Within DFT (PBEsol), Ga6AlAsSb6 [R3m] (+2% biaxial strain in the (0001) plane, other dimensions held) is found to have a density of states within about 0.4 eV of the Fermi level of 0.067 states/eV per atom, an energy relative to the unstrained cell of 8.358 meV/atom and a mean in-plane stress, positive in tension of 2.404 GPa.
Zr2Pt2Se5Te3 [Pm] was studied in DFT (r2SCAN), where its density of states within about 0.4 eV of the Fermi level equals 0.218 states/eV per atom.
Within PBEsol+D3(BJ), monoclinic C18H10Cl2As2O4 [#14] is found to have a density of states within about 0.4 eV of the Fermi level of 0.071 states/eV per atom.
Within r2SCAN+SOC, tetragonal AgSc3CdMg [#139] (-1% biaxial strain in the (110) plane) is found to have a density of states within about 0.4 eV of the Fermi level of 0.869 states/eV per atom.
Nb12MoW3 [I4/mmm] (+1% biaxial strain in the (001) plane, other dimensions held) was studied in DFT (r2SCAN), where its density of states within about 0.4 eV of the Fermi level equals 1.106 states/eV per atom, its energy relative to the unstrained cell equals 4.422 meV/atom and its mean in-plane stress, positive in tension equals 4.344 GPa.
trigonal W2NbTa3C3 [#156] (P3m1 order with 0% unlike pairs) was studied in HSEsol, where its density of states within about 0.4 eV of the Fermi level equals 0.285 states/eV per atom.
Within hybrid DFT (HSE06), orthorhombic CuV11 [#71] (remark: doubtful: the average over energy may be far from the value at the Fermi level itself, and can even change the other way) is found to have a density of states within about 0.4 eV of the Fermi level of 0.851 states/eV per atom.
Within r2SCAN+D3(BJ), monoclinic Sn3TiSSe7 [#6] (-2.4% biaxial strain in the (001) plane, other dimensions held) is found to have a density of states within about 0.4 eV of the Fermi level of 0.247 states/eV per atom, an energy relative to the unstrained cell of 13.31 meV/atom and a mean in-plane stress, positive in tension of -3.671 GPa.
tetragonal ordered Ta2Se0.25S0.75 [#107] (at 12 GPa) was studied in BEEF-vdW, where its density of states within about 0.4 eV of the Fermi level equals 0.497 states/eV per atom.
Within SOGGA11, V3GeN2 [P63/mmc] is found to have a density of states within about 0.4 eV of the Fermi level of 0.927 states/eV per atom.
Within hybrid DFT (HSE06), Sr3Au2Sn3Pb [P1] (Cm order with 67% unlike pairs) is found to have a density of states within about 0.4 eV of the Fermi level of 0.314 states/eV per atom.
Within DFT-LDA, NbWCo9Cu [R3m] is found to have a density of states within about 0.4 eV of the Fermi level of 1.238 states/eV per atom, a spin polarisation near the Fermi level of -39.82 % and a largest spin moment on one atom of 1.255 μB.
Within hybrid DFT (HSE06), triclinic Ti3HfCN2 [#1] is found to have a density of states within about 0.4 eV of the Fermi level of 0.253 states/eV per atom.
Within DFT (r2SCAN), Fe3Pt2PdNi6 [Pmm2] (at 2.5 GPa) is found to have a density of states within about 0.4 eV of the Fermi level of 0.657 states/eV per atom, a spin polarisation near the Fermi level of -57.29 % and a largest spin moment on one atom of 3.320 μB.
monoclinic Co3Sc6AsP2 [#5] (at 7.5 GPa) was studied in DFT (r2SCAN), where its density of states within about 0.4 eV of the Fermi level equals 0.620 states/eV per atom.
Within DFT (PBEsol), Fe3B [Pnma] (+1% uniaxial strain along [001]) is found to have a density of states within about 0.4 eV of the Fermi level of 1.014 states/eV per atom, a spin polarisation near the Fermi level of 10.32 %, a largest spin moment on one atom of 2.076 μB, an energy relative to the unstrained cell of 0.793 meV/atom and a uniaxial stress, positive in tension of 2.578 GPa.
monoclinic Al6Fe6Cu3Mn [#5] (+1% biaxial strain in the (010) plane) was studied in DFT (PBEsol), where its density of states within about 0.4 eV of the Fermi level equals 0.979 states/eV per atom, its spin polarisation near the Fermi level equals 0.26 %, its largest spin moment on one atom equals 2.006 μB, its energy relative to the unstrained cell equals 2.480 meV/atom and its mean in-plane stress, positive in tension equals 3.492 GPa.
RuIrNi4Al2C [P4/mmm] (+3.6% uniaxial strain along [110]) was studied in SCAN, where its density of states within about 0.4 eV of the Fermi level equals 0.574 states/eV per atom.
Within DFT (PBEsol), orthorhombic ReUB4 [#65] (remark: doubtful: the average over energy may be far from the value at the Fermi level itself, and can even change the other way) is found to have a density of states within about 0.4 eV of the Fermi level of 0.695 states/eV per atom.
Within vdW-DF-cx, TiPtS2Se2 [P-3m1] is found to have a density of states within about 0.4 eV of the Fermi level of 0.277 states/eV per atom.
tetragonal Sc2Ca3O7 [#139] was studied in LAK (remark: doubtful: the average over energy may be far from the value at the Fermi level itself, and can even change the other way), where its density of states within about 0.4 eV of the Fermi level equals 0.846 states/eV per atom.
Within hybrid DFT (HSE06), VMoNi4 [Pmmn] is found to have a density of states within about 0.4 eV of the Fermi level of 0.518 states/eV per atom.
Within hybrid DFT (HSE06), orthorhombic Pt3CrAs2 [#72] (remark: not the ground state) is found to have a density of states within about 0.4 eV of the Fermi level of 0.400 states/eV per atom, a spin polarisation near the Fermi level of 1.84 % and a largest spin moment on one atom of 3.335 μB.
Within DFT (PBEsol), trigonal HfNb2Pb3O9 [#164] is found to have a density of states within about 0.4 eV of the Fermi level of 0.341 states/eV per atom, a shear modulus (Hill average) of 49.22 GPa, a Young's modulus (Hill average) of 135.7 GPa, an elastic constant C11 of 251.0 GPa, an elastic constant C12 of 144.2 GPa and an elastic constant C13 of 167.8 GPa.
Within r2SCAN+D3(BJ), Pt5Se6Te4 [P-3m1] (+1.5% uniaxial strain along [1-100]) is found to have a density of states within about 0.4 eV of the Fermi level of 0.332 states/eV per atom, an energy relative to the unstrained cell of 1.835 meV/atom and a uniaxial stress, positive in tension of 1.800 GPa.
Within vdW-DF2, La3TiSb5 [P63/mcm] (-3% uniaxial strain along [11-20]) (remark: doubtful) is found to have a density of states within about 0.4 eV of the Fermi level of 0.444 states/eV per atom.
HfCo8 [I4/mmm] (no spin) was studied in DFT (PBEsol), where its density of states within about 0.4 eV of the Fermi level equals 2.128 states/eV per atom and its energy relative to the ferromagnetic start equals 124.8 meV per Co atom.
Within r2SCAN+D3(BJ), Mo3ReS6Te2 [Imm2] (+1.5% biaxial strain in the (010) plane, other dimensions held) is found to have a density of states within about 0.4 eV of the Fermi level of 0.323 states/eV per atom, an energy relative to the unstrained cell of 5.394 meV/atom and a mean in-plane stress, positive in tension of 2.978 GPa.
TiNbRh6Ga4 [Cmmm] was studied in hybrid DFT (HSE06), where its density of states within about 0.4 eV of the Fermi level equals 0.320 states/eV per atom.
Within HSE06+D3(BJ), WHfS2Te2 [P-3m1] is found to have a density of states within about 0.4 eV of the Fermi level of 0.377 states/eV per atom.
trigonal Co8MoNb2Ta [#156] was studied in rev-vdW-DF2, where its density of states within about 0.4 eV of the Fermi level equals 1.516 states/eV per atom, its spin polarisation near the Fermi level equals -2.87 % and its largest spin moment on one atom equals 0.276 μB.
Within hybrid DFT (HSE06), Hf2NiCu3AlGa [P3m1] is found to have a density of states within about 0.4 eV of the Fermi level of 0.296 states/eV per atom.